Simulation summary

## C6H4N6O8Pb3 in No. 15
r2SCAN + SOC results
energy separation of the spin-split valence bands: 0.00 meV
spin-splitting coefficient α_VB: 0.00 eV Å
magnitude of the conduction-band spin splitting: 0.00 meV
conduction-band spin-splitting constant α: 0.00 eV Å

## Na6OPo2 in No. 164
r2SCAN + SOC results
energy separation of the spin-split valence bands: 0.00 meV
spin-splitting coefficient α_VB: 0.00 eV Å
magnitude of the conduction-band spin splitting: 0.00 meV
conduction-band spin-splitting constant α: 0.00 eV Å

## C2H6F3NOSi in No. 14
r2SCAN + SOC results
energy separation of the spin-split valence bands: 0.00 meV
spin-splitting coefficient α_VB: 0.00 eV Å
magnitude of the conduction-band spin splitting: 0.00 meV
conduction-band spin-splitting constant α: 0.00 eV Å

## C14H15BrClN3O3 in P-1
r2SCAN + SOC results
energy separation of the spin-split valence bands: 0.00 meV
spin-splitting coefficient α_VB: 0.00 eV Å
magnitude of the conduction-band spin splitting: 0.00 meV
conduction-band spin-splitting constant α: 0.00 eV Å